Simulation summary

compound; space group; method; remark; formation energy [eV/atom]
trigonal Zr2Sn2PtS10; P-3m1; rVV10; -; -1.0
rhombohedral CaAl2As2; R-3m; WC; -; -0.7
Cu3Au-type TaIr3; -; DFT-HSE06; doubtful: it includes the strain energy of another functional's geometry; -0.9
tetragonal Mg3Zn2Te5; I-4m2; DFT-HSE06; -; -0.9
tetragonal NiRh2; I4/mmm; DFT-HSE06; -; 0.1
tetragonal Sc2CoAl8; P4/mmm; DFT (LDA); -; -0.5
tetragonal CdZnO2; P-4m2; r²SCAN+rVV10; -; -1.4
trigonal BaNiZnCl6; P312; DFT-PBEsol; -; -1.4
trigonal RbNaHgF6; P312; SOGGA; -; -1.7
monoclinic SnGe2Si2; Cm; DFT-PBEsol; -; 0.1
rhombohedral In3Ga2P3Bi2; R3m; PBEsol+D3(BJ); doubtful: it includes the strain energy of another functional's geometry; 0.0
triclinic ZnCdAl2Cl8; P1; r²SCAN+rVV10; -; -1.6
cubic Sr2ScRuO6; Fm-3m; DFT-r2SCAN; not the ground state; -2.8
monoclinic ZrPt2S2Se4; Cm; HSE06+D3(BJ); doubtful: it includes the strain energy of another functional's geometry; -0.8
ScSe; P63mc; MS-PBEl; -; -1.2
monoclinic MoWTi2Si2Ge6; C2; DFT-PBEsol; -; -0.3
hexagonal Cd2MgS3; P63mc; DFT (LDA); doubtful: it includes the strain energy of another functional's geometry; -1.0
Rb2NaRhI6; P-3m1; PET-MAD-S 1.6 (machine-learned potential); -; -1.2
orthorhombic WMoRuCo; Pmm2; DFT-r2SCAN; -; 0.2
orthorhombic BaCuSnSb; Cmcm; MACE-MPA-0 (machine-learned potential); -; -0.5
orthorhombic PbSnSeTe; Pmm2; vdW-DF2; -; -0.5
Sr2Al2O5; C2/m; MS-PBEl; doubtful: it includes the strain energy of another functional's geometry; -2.9
rhombohedral In2Sb2S3Se3; R3m; TM; doubtful: it includes the strain energy of another functional's geometry; -0.4
NaAlPb2O6; R3; DFT (LDA); -; -1.8